First-principles data

ZrNbMo2SiGe (Pm), 1 + 1 superlattice
functional: DFT-r2SCAN
mean distance from Si to its 9 nearest neighbours: 2.664 Å
mean distance from Ge to its 9 nearest neighbours: 2.700 Å